First-principles data

With DFT-PBEsol, we obtain for an Au-for-In substitution in bixbyite In₂O₃ [#206] (neutral defect on the S₆ indium site) a distance from Au to O (the 4 nearest O) of 2.04 Å, a stretching force constant between Au and O (the 4 nearest O) of 10.4 eV/Å², a distance from Au to O (the 5th to 6th nearest O) of 2.58 Å and a stretching force constant between Au and O (the 5th to 6th nearest O) of 1.0 eV/Å².